Computed values

formula & symmetry & method & principal EFG component V$_{zz}$ at the Y site [×10²¹ V/m²] & electric field gradient asymmetry η at the yttrium nucleus \\
\hline
Y$_2$Rh$_4$Sn$_3$ & Cmce, No. 64 & r2SCAN & 5.72 & 0.05 \\